Simulation summary

An Y–Sc defect pair (Y_Zr–Sc_Zr) in monoclinic ZrO2 (charge -1, spin 1/2, about C1 symmetry, nucleus: Sc with 7 O at 2.08 to 2.28 Å, part of the defect, 2.15 Å from the atom with the most spin) was studied in hybrid DFT (HSE06) (remark: this charge is never the stable one), where its net unpaired spin inside the atomic Voronoi polyhedron equals -0.011 electrons, its s-orbital spin population in the atom's PAW sphere equals -0.001 electrons, its site-projected net spin of p character (PAW sphere) equals -0.002 electrons and its atomic d spin population ρ_d (PAW sphere) equals -0.011 electrons.

Within PBEsol on HSE06 geometries, a Zr–Lu defect pair (Zr_Hf–Lu_Hf) in monoclinic HfO2 (P21/c) (charge 0, spin 1/2, about C1 symmetry, nucleus: Hf with 7 O at 2.04 to 2.20 Å, 2.11 Å from the atom with the most spin) is found to have a net unpaired spin inside the atomic Voronoi polyhedron of -0.011 electrons.

Within hybrid DFT (HSE06), a Te–Pt defect pair (Te_Si–Pt_Si) in diamond cubic Si (Fd-3m) (charge +1, spin 1/2, about Cs symmetry, nucleus: Te with 3 Si at 2.57 Å and 1 Pt at 2.59 Å, part of the defect, 2.59 Å from the atom with the most spin) is found to have a net unpaired spin inside the atomic Voronoi polyhedron of 0.013 electrons, a s-orbital spin population in the atom's PAW sphere of -0.002 electrons, a site-projected net spin of p character (PAW sphere) of -0.011 electrons and an atomic d spin population ρ_d (PAW sphere) of 0.010 electrons.

As on Si's site next to B on C's site in 4H-SiC (P63mc) (4H polytype, charge +1, spin 1/2, on the quasi-cubic site of C and the quasi-cubic site of Si, about C1 symmetry, nucleus: Si with 4 C at 1.88 to 1.91 Å, 4.77 Å from the atom with the most spin) was studied in hybrid DFT (HSE06) (remark: probably depends on the cell's size), where its net unpaired spin inside the atomic Voronoi polyhedron equals 0.013 electrons, its s-orbital spin population in the atom's PAW sphere equals -0.001 electrons, its site-projected net spin of p character (PAW sphere) equals 0.008 electrons and its atomic d spin population ρ_d (PAW sphere) equals 0.006 electrons.

C on As's site next to Ga on As's site in zinc-blende GaAs (F-43m) (charge 0, spin 1/2, about Cs symmetry, nucleus: Ga with 3 As at 2.41 to 2.48 Å and 1 Ga at 2.52 Å, 2.52 Å from the atom with the most spin, mean of 2 alike) was studied in DD-PBE0 on HSE06 geometries (remark: probably depends on the cell's size), where its net unpaired spin inside the atomic Voronoi polyhedron equals 0.116 electrons.

Within DD-PBE0 on HSE06 geometries, a H–O defect pair (H_i–O_P) in zinc-blende InP (F-43m) (charge +1, spin 1/2, about C3v symmetry, nucleus: In with 1 O at 2.39 Å, 3 P at 2.52 to 2.55 Å and 1 H at 2.70 Å, 2.7 Å from the atom with the most spin, mean of 3 alike) (remark: this charge is never the stable one) is found to have a net unpaired spin inside the atomic Voronoi polyhedron of 0.024 electrons.

Within PBEsol on HSE06 geometries, La on Zr's site next to Y on Zr's site in HfZrO4 (Pc) (polar orthorhombic phase, Hf and Zr in alternate (001) planes, charge -1, spin 1/2, about C1 symmetry, nucleus: Y with 8 O at 2.14 to 2.92 Å, part of the defect, 2.23 Å from the atom with the most spin) (remark: this charge is never the stable one) is found to have a net unpaired spin inside the atomic Voronoi polyhedron of -0.004 electrons.

Ca on Y's site next to Ge on Y's site in cubic Y2O3 (Ia-3) (charge +1, spin 1/2, on the Y site with 6 O at a mean 2.28 Å and the Y site with 6 O at a mean 2.28 Å, about C1 symmetry, nucleus: Y with 6 O at 2.20 to 2.46 Å, 2.23 Å from the atom with the most spin) was studied in PBEsol on HSE06 geometries, where its net unpaired spin inside the atomic Voronoi polyhedron equals -0.012 electrons.

A Sn–N defect pair (Sn_C–N_C) in cubic diamond (C) (charge 0, spin 1/2, about Cs symmetry, nucleus: C with 4 C at 1.53 to 1.55 Å, 2.34 Å from the atom with the most spin, mean of 2 alike) was studied in r2SCAN on HSE06 geometries, where its net unpaired spin inside the atomic Voronoi polyhedron equals 0.034 electrons.

Within PBEsol on HSE06 geometries, Os at the Si position in α-quartz SiO2 (P3221) (charge +2, spin 1, about C2 symmetry, nucleus: Si with 4 O at 1.58 to 1.74 Å, 3.25 Å from the atom with the most spin, mean of 2 alike) (remark: the ground state is unsure) is found to have a net unpaired spin inside the atomic Voronoi polyhedron of 0.009 electrons.

Within hybrid DFT (HSE06), a S–In defect pair (S_Ge–In_Ge) in diamond-cubic Ge (Fd-3m) (at the measured lattice, charge 0, spin 1/2, about C3v symmetry, nucleus: In with 3 Ge at 2.56 Å and 1 S at 2.65 Å, part of the defect, 4.03 Å from the atom with the most spin) (remark: the cell is far too small for this state; sensitive to the k-mesh) is found to have a net unpaired spin inside the atomic Voronoi polyhedron of 0.009 electrons, a s-orbital spin population in the atom's PAW sphere of 0.001 electrons and a site-projected net spin of p character (PAW sphere) of 0.004 electrons.

An In–F defect pair (In_Sn–F_O) in tetragonal rutile SnO2 (charge +1, spin 1/2, about Cs symmetry, nucleus: Sn with 6 O at 2.01 to 2.18 Å, 2.18 Å from the atom with the most spin) was studied in DD-PBE0 on HSE06 geometries, where its net unpaired spin inside the atomic Voronoi polyhedron equals -0.006 electrons.

A Si–Hf defect pair (Si_N–Hf_Si) in beta-Si3N4 (charge -2, spin 1/2, on the N site with 3 Si at a mean 1.74 Å, about C1 symmetry, nucleus: Si with 3 N at 1.78 to 1.83 Å and 1 Si at 2.39 Å, 2.39 Å from the atom with the most spin) was studied in r2SCAN on HSE06 geometries, where its net unpaired spin inside the atomic Voronoi polyhedron equals 0.168 electrons.